{"compound": "D022 Al₃Nb", "method": "DFT (PBEsol)", "density of states within about 0.2 eV of the Fermi level [states/eV per atom]": 0.164, "mean Fermi velocity [10⁵ m/s]": 2.928}
{"compound": "Nb6W", "space_group": "C2/m", "method": "DFT (PBEsol)", "remark": "without LO-TO splitting", "highest zone-center phonon frequency [cm⁻¹]": 223}